With r2SCAN ΔSCF on r2SCAN+rVV10 geometries, we obtain for a Cl atom (bonded to Ti of the surface) of reacted Si(nPr)Cl3 (split into C3H7Cl2Si (on Ti) and Cl (on Ti)) on clean TiN(100) (at a coverage of 0.86/nm²) (remark: its lab check passed, but had no case like this; other products may be lower) a Cl 2p3/2 BE (vs. E_F, one-point calibration to experiment) of 198.11 eV.
With r2SCAN on HSE06 geometries, we obtain for the Hᵢ–Hᵢ pair in o-HfO₂ [#29] (charge +1, spin 1/2, about C1 symmetry, nucleus: H with 1 O at 0.97 Å and 2 Hf at 2.44 to 2.45 Å, part of the defect, 2.9 Å from the atom with the most spin) (remark: this charge is never the stable one; the electron may be partly the host's own) a ¹H Fermi contact coupling of -0.14 MHz, a ¹H anisotropic hyperfine constant b (A∥ = a + 2b) of 1.97 MHz and a site spin magnetisation (Voronoi-cell integration) of 0.002 electrons.
With transition-state theory on r2SCAN+rVV10, we obtain for the reaction HfCl4 → HfCl3* + Cl* on Ru(0001) (clean surface) (A = 1.01 nm², P = 10 Pa) (remark: this method missed its lab check on sticking probabilities; the product can fall back, so it assumes a further step that takes 1 s; the saddle may be that of another motion) a base-10 logarithm of the per-site net rate in s⁻¹ at 150 °C, assuming no competing reactions of 0.2, a base-10 logarithm of the per-site net rate in s⁻¹ at 250 °C, assuming no competing reactions of 0.2, a base-10 logarithm of the per-site net rate in s⁻¹ at 350 °C, assuming no competing reactions of 0.2 and a base-10 logarithm of the per-site net rate in s⁻¹ at 450 °C, assuming no competing reactions of 0.2.
With ωB97M-V//ωB97X-D3(BJ), we obtain for gaseous RuCp(SiH3)(CO) (name: carbonyl(cyclopentadienyl)(silyl)ruthenium) a Ru 4d contribution to the orbital occupied by the extra electron in the rearranged anion of 50 %, a C 2p contribution to the orbital occupied by the extra electron in the rearranged anion of 28 %, a Ru 5s contribution to the orbital occupied by the extra electron in the rearranged anion of 8 % and a r.m.s. radius of the captured electron's orbital in the anion after structural rearrangement of 1.9 Å.
Calculations on a surface Ru atom (bonded to 6 Al and 4 Ru, and to Cl of the adsorbate; 0.2 Å above the adsorbate-free surface's top heavy atom; one of 4 alike) beside intact adsorbed MoCl5 on clean RuAl(110) (at a coverage of 1.00/nm²) with r2SCAN ΔSCF on r2SCAN+rVV10 geometries (remark: its lab check passed, but had no case like this; at best metastable, as a reacted form is lower) yield a ΔBE(Ru 3d5/2) vs. the substrate peak of 0.30 eV, a Ru 3d5/2 BE shift from the substrate line (initial-state part only) of 0.45 eV and a Ru 3d5/2 final-state shift vs. the substrate line of -0.15 eV.
Calculations on the gas-phase DEA reaction WCl₅(C₂H₄) + e⁻ → WCl₄(C₂H₄)⁻ + Cl with r2SCAN-D4//ωB97X-D3(BJ) (remark: not checked against measurements) yield a reaction threshold energy from thermochemistry at 0 K of -0.49 eV.
Calculations on the reaction Cl(g) → Cl(surface) on initially unpassivated platinum (111) surface with chlorine adsorbed to an areal density of 1.2 atoms/nm² (surface unit cell of 0.80 nm²) with r2SCAN+rVV10 (remark: this method missed its lab check; r2SCAN+rVV10's magnetism here may be an artefact) yield a mean energy change of the reaction on going from zero to this coverage of -2.99 eV.
Calculations on the reaction GaCl3(g) + NH2* → NH(GaCl2)* + HCl(g) (exchange with a surface group; the two bonds swap partners) at a surface Ga atom on otherwise H-covered GaN(0001) (H on three top atoms in four, a neighbouring Ga bears H, 1.05 nm² cell) with rev-vdW-DF2//r2SCAN+rVV10 (remark: not checked against measurements; the surface rearranged as it relaxed) yield an energy barrier measured from the adsorbed state of 1.65 eV, a transition-state energy relative to the separated reactants of -0.51 eV, a reverse barrier from the adsorbed products of 0.04 eV and an overall barrier height, largest energy difference between any state and a later, higher one, counting desorption of 1.95 eV.
With CCSD(T)//ωB97X-D3(BJ), we obtain for the gas-phase dissociative ionization e⁻ + In(dmae) → In + dmae⁺ (rearranged) + 2 e⁻ (dmae: 2-dimethylaminoethoxo) (remark: not checked against measurements) a reaction threshold energy from thermochemistry at 0 K of 8.71 eV.
With rev-vdW-DF2, we obtain for the reaction RhCp(CO)2* → RhCp(CO)* + CO* on Rh(111) precovered with 1.3 (Cp) per nm² (1.57 nm² cell) (remark: this method missed its lab check on clean surfaces' barriers; it may split as it lands) a barrier height from the adsorbed reactant to the transition state of 0.12 eV.
Calculations on gaseous Si(NH2)4 with PBE0-D3(BJ) yield a dipole moment μ of 0.00 D, a highest occupied molecular orbital eigenvalue, ε_HOMO of -6.82 eV, a calculated HOMO–LUMO gap of 6.48 eV, a vibrational zero-point energy of 280.7 kJ/mol, a standard molar entropy S°_m(298 K) of 337 J/(mol K) and a harmonic frequency of the mode with the highest IR intensity of 434 cm-1.
With harmonic transition-state theory on RPBE//rev-vdW-DF2, we obtain for the reaction H2O* → OH* + H* on Co(0001) a log10(k_1/s⁻¹), forward step, T = 200 °C of 2.8, a log10(k_1/s⁻¹), forward step, T = 300 °C of 4.5, a log10(k_1/s⁻¹), forward step, T = 400 °C of 5.7, a log10 of the reverse rate coefficient in s⁻¹ per surface site at 300 °C, for unit coverages of the reacting species of 1.6 and a log10 of the reaction probability per gas-surface collision at 300 °C of -10.4.
Calculations on Si-H bond cleavage in Si(OSiH₃)(SiH₃)₂-H (cluster model of Si native oxide) by aqueous HF₂⁻ (3 additional explicit water molecules, 1 M etchant, associative mechanism) with ωB97M-V/SMD//B3LYP-D4 (remark: this method missed its lab check; rough, as its top isn't a saddle) yield a ΔG‡ component at 25 °C from the electronic energy in vacuum of 18.9 kJ/mol, an implicit solvation contribution to the free energy barrier at 25 °C of 5.7 kJ/mol, a ZPE contribution to ΔG‡ at 25 °C of 8.1 kJ/mol, a thermal enthalpy contribution to the Gibbs free energy of activation at 25 °C of 2.0 kJ/mol and an entropic barrier −TΔS‡ at 25 °C of 49.4 kJ/mol.
With HSE06 on r2SCAN geometries, we obtain for an O atom (bonded to 1 Ga and 2 Zn; 3.92 Å from the defect) at an O vacancy (charge +2; the missing O was bonded to 2 Ga and 1 Zn; nearest metals Zn at 2.2 Å, Ga at 2.3 Å, Ga at 2.3 Å, Ga at 3.0 Å and Ga at 3.2 Å) in amorphous indium gallium zinc oxide with an atomic ratio of In:Ga:Zn = 1:2:1 (remark: such values missed their lab check; a learned potential made the glass) a C_Q (e²qQ/h) of ¹⁷O of 5.11 MHz.
Calculations on the perfect dislocation with an angle of 60° between Burgers vector and line direction in CdTe [#216] (Burgers vector b = 1/2⟨110⟩, ξ = ⟨110⟩, glide on (111), lowest-energy core configuration among those tried, dipole supercell, d_core–core = 22 Å) with HSE06 on r2SCAN geometries (remark: this method missed its lab check) yield a highest occupied level relative to the bulk VBM, over both cores (bulk band gap 1.52 eV) of 0.61 eV and a lowest unoccupied level relative to the bulk VBM (over both cores, bulk band gap 1.52 eV) of 1.43 eV.
Calculations on the surface reaction AlH(CH₃)₂Cl_ads → Al(CH₃)₂Cl_ads + H_ads on IrAl(110), Al/Ir termination with harmonic transition-state theory on rev-vdW-DF2 (remark: this method missed its lab check on barriers) yield a log10 of the reverse rate coefficient in s⁻¹ per surface site at 300 °C, for unit coverages of the reacting species of 11.0.